Computed values

Q: What does r2SCAN+U give for orthorhombic Cr2Mo3O12?
A: The ρ_calc is 3.55 g/cc and the decomposition energy ΔEd (compound minus competing phases) is -21 meV atom⁻¹.

Q: What does r2SCAN meta-GGA give for Pr2NiZn in P2_1/m, monoclinic?
A: The ρ_calc is 6.94 g/cc, the decomposition energy ΔEd (compound minus competing phases) is 17 meV atom⁻¹ and the density of states at the Fermi energy is 0.78 per eV per atom.